Calculated properties

CdHgSeTe (space group R3m), (11-20) surface, 8.9 Å film by revTPSS -> calculated bandgap energy 1.2 eV